DFT results

We ran ωB97M-V//ωB97X-D3(BJ) on the gas-phase dissociation Al(NMe3) → Al + NMe3 (remark: not checked against measurements) and found that its bond dissociation energy at 0 K is 0.57 eV.

When the gas-phase dissociative electron attachment e⁻ + SiFI → SiF⁻ + I is calculated with ωB97M-V//ωB97X-D3(BJ) (remark: not checked against measurements), the 0 K thermochemical threshold energy is 2.33 eV.

We ran transition-state theory on RPBE//r2SCAN+rVV10 on the reaction O-AlMe2* + NH3 → O-AlMe(NH2)* + CH4 (co-reactant's ligand exchange; following O-H* + AlMe3 → O-AlMe2* + CH4; the grafted Al is bonded to one O and one OH of the surface) on α-cristobalite SiO2(101) with single silanols (one OH per surface Si) at 4.9 per nm² (cell cross-section 1.63 nm² parallel to the surface) (remark: r2SCAN+rVV10 missed its lab check on barriers) and found that its log₁₀ of the rate of crossing the barrier from the gas, per free site, in s⁻¹, at p = 1 Torr and T = 300 °C is 0.7, its log₁₀ of the rate of crossing the barrier from the gas, per free site, in s⁻¹, at p = 1 Torr and T = 400 °C is 1.0, its log10[k(100 °C)/s⁻¹], starting from the adsorbed state is -0.8, its log10[k(200 °C)/s⁻¹], starting from the adsorbed state is 1.8, its log10[k(300 °C)/s⁻¹], starting from the adsorbed state is 3.5 and its log10[k(400 °C)/s⁻¹], starting from the adsorbed state is 4.6.

We ran r2SCAN+rVV10 on pseudomorphic Os on bare θ-TaN(0001), ending in Ta (3 monolayers) (remark: the slab's magnetism may be an artefact) and found that its work function is 5.14 eV, its minimum first-layer–substrate Ta distance is 2.84 Å, its Bader charge per atom in the first layer is -0.50 e, its magnitude of the topmost atomic layer's Hirshfeld magnetic moment per atom (spin only) is 0.00 Bohr magnetons and its top-layer d-band centroid relative to the Fermi energy is -1.58 eV.

When a Ga atom (bonded to 4 O at 1.83 to 1.95 Å) in amorphous In-Ga-Zn-O (In:Ga:Zn = 1:4:1) (quenched structure 2, no defects) is calculated with HSE06 on r2SCAN geometries (remark: such values missed their lab check; a learned potential made the glass; the sign means little, as η is near 1), the nuclear quadrupole coupling constant C_Q of ⁷¹Ga is 17.7 MHz.

When an O atom (in CO; bonded to C; one of 2 alike) of reacted dicobalt hexacarbonyl tert-butylacetylene (split into C10H10Co2O4 (on Rh) and 2 × CO (on Rh)) on bare Rh(111) surface (adsorption density 1.01 nm⁻²) is calculated with r2SCAN on r2SCAN+rVV10 geometries (remark: other products may be lower), the ground-state Bader charge of O is -1.09 e, the q_Bader(O) with the core hole (hole charge included) is -0.72 e and the Bader electron gain ΔN of the adsorbate in response to core ionization (overestimates the transferred charge) is 0.95.

When the gas-phase dissociation VS2⁺ (rearranged) → VS + S⁺ is calculated with ωB97M-V//ωB97X-D3(BJ) (remark: not checked against measurements; unsure, as CCSD(T) disagrees; spin-contaminated), the energy of dissociation at 0 K is 6.93 eV.

We ran RPBE//rev-vdW-DF2 on Si(CH3)(N(C(CH3)(NCH3))(CH3)) adsorbed on Ni(111) (remark: the same calculation in rev-vdW-DF2 missed its lab check) and found that its formation energy w.r.t. CH4(g) + NH3(g) + SiH4(g) + H2(g) is 5.05 eV.

When the reaction O-H* + SiMe3(NEt2) → O-SiMe3* + HNEt2 (first ligand exchange) on hydroxylated α-Al2O3 substrate, (0001) face, bridging OH site density 15.3 nm⁻² (cell cross-section 1.37 nm² parallel to the surface) is calculated with ωB97M-V//r2SCAN+rVV10 (remark: r2SCAN+rVV10 missed its lab check on barriers), the ΔE‡ (from the adsorbed state) is 2.19 eV, the E_TS relative to separated reactants is 1.31 eV, the reverse barrier height with respect to the products in their adsorbed state is 2.41 eV and the energetic span of the reaction path, desorption included (largest rise from any state to a later one) is 2.19 eV.

When polar orthorhombic (Pca21) Hf0.5Zr0.5O2 with Mg on 3.12% of the cation sites and compensating vacancies on 1.56% of the O sites ((001)-oriented film at +1% biaxial strain, single Zr16Hf15MgO63 special quasirandom structure) is calculated with DFT (LDA) (remark: not checked against measurements), the unit-cell edge length a is 5.240 Å, the lattice constant b is 5.046 Å and the c is 4.993 Å.

When one He atom in Si36N22C28H54 model of a-SiCN:H at 39 at% H (saddle-point configuration, bottleneck ring of one model cell (13 Si, 10 C, 3 N), center-to-nearest-atom distance 1.98 Å in the undisturbed glass, minimum contact distance 2.04 Å (He···H)) is calculated with r2SCAN+rVV10 (remark: the glass is a bond-switching model), the He Bader charge is -0.02 e, the greatest distance moved by any atom of the glass is 0.29 Å and the distortion energy of the glass matrix is 0.03 eV.

We ran binary-encounter-Bethe (BEB) theory on Hartree-Fock orbitals with an ωB97M-V threshold on gaseous SiMe3(NEtMe) (name: (ethylmethylamino)trimethylsilane) (remark: not checked against measurements) and found that its total ionisation cross section σ_ion for 50 eV electrons is 20.9 Å², its total ionisation cross section σ_ion for 70 eV electrons is 22.2 Å², its total ionisation cross section σ_ion for 100 eV electrons is 21.6 Å², its total ionisation cross section σ_ion for 200 eV electrons is 17.0 Å², its total ionisation cross section σ_ion for 500 eV electrons is 9.87 Å² and its total ionisation cross section σ_ion for 1000 eV electrons is 5.96 Å².